DFT results

PBEsol gives BaZn3In in I4mm (remark: without LO-TO splitting) a top zone-centre optical mode of 159 cm⁻¹. PBEsol predicts that hexagonal Mg3BN3 (magnesium boron nitride) in P6_3/m, #176 (remark: without LO-TO splitting) has a top zone-centre optical mode of 1008 cm⁻¹. r2SCAN predicts that MgZr3N in Pmmm (-2.4% biaxial strain in the (100) plane) (remark: without LO-TO splitting) has a top zone-centre optical mode of 625 cm⁻¹. PBEsol predicts that LuAgSeTe in R-3m (remark: without LO-TO splitting) has a top zone-centre optical mode of 185 cm⁻¹. r2SCAN predicts that tetragonal Hf2RhAu3 in P4mm, #99 (+1% uniaxial strain along [110], other dimensions held) (remark: without LO-TO splitting) has a top zone-centre optical mode of 166 cm⁻¹. PBEsol predicts that tetragonal CaZnRuSi2 in I-4m2, #119 (remark: without LO-TO splitting) has a top zone-centre optical mode of 399 cm⁻¹. r²SCAN+D3(BJ)-ATM gives orthorhombic ordered Hf0.5Zr0.25Ti0.25O2 in Cmm2, #35 (remark: without LO-TO splitting) a top zone-centre optical mode of 806 cm⁻¹. LDA gives AgIn3As2S2 in P-4m2 (at 1.5 GPa) (remark: without LO-TO splitting) a top zone-centre optical mode of 300 cm⁻¹.